[LDA on r2SCAN+rVV10 geometries] substrate-free ZrO2 film 6 cation layers thick, cut parallel to the (101) plane of the tetragonal P42/nmc crystal, hkl for a 3.6 × 3.6 × 5.2 Å cell, adsorbate-free, 1 Zr → Ba substitution + 1 O vacancy per 45 Å² cell, Ba in cation layer 2 (surface = 1) (remark: not checked against measurements): solution energy (taking up rock-salt BaO and giving off monoclinic ZrO2) = 0.035 eV per Ba, change on doping in the vacuum-level step (face near the dopants minus far face) = -0.51 eV